Simulation summary

r²SCAN+rVV10 run on Ag2InGaSe4 in I-4, no. 82, (101) surface, Ag-terminated, with Se and Ag beneath, from the bulk band edges finished: electron affinity = 4.9 eV